Simulation summary

HgZn₂S₂Se (space group #156), (112̄0) surface, slab thickness = 9.9 Å | DFT (LDA) | EA 4.72 eV